r2SCAN meta-GGA run on rock salt magnesium oxide, C_O, charge state +4, C relaxed off-center, resembling an interstitial–vacancy pair finished: length of each of the 3 shortest C–O contacts, counting neighbors of C and of its unrelaxed position = 1.47 Å, k_stretch(C–O) for the 3 nearest O neighbouring C or its starting site = 10.4 eV/Å², length of each of the 3 shortest C–Mg contacts, counting neighbors of C and of its unrelaxed position = 2.14 Å, k_stretch(C–Mg) for the 3 nearest Mg neighbouring C or its starting site = 7.4 eV/Å², interatomic distance between C and the 4th nearest of the magnesium atoms neighboring it or its starting position = 2.23 Å, k_stretch(C–Mg) for the 4th closest Mg to C among those adjacent to it or to its initial site = 5.8 eV/Å²
r2SCAN meta-GGA run on monoclinic hafnium oxide, C_O, threefold-coordinated O site, charge state +4, C relaxed off-site into an interstitial–vacancy-like configuration finished: interatomic distance between C and the closest of the oxygen atoms neighboring it or its unrelaxed position = 1.31 Å, radial force constant for the shortest C–O contact (counting O atoms neighbouring C or its unrelaxed site) = 32.4 eV/Å², carbon–oxygen separation (2nd closest O atom neighbouring C or its initial position) = 1.32 Å, C–O stretching force constant for the 2nd nearest O atom among the neighbors of C and of its initial site = 29.0 eV/Å², d(C–O) for the 3rd closest O neighboring C or its starting site = 2.33 Å, C–O bond-stretching force constant (3rd closest O atom among the neighbours of C and of its original site) = -0.2 eV/Å²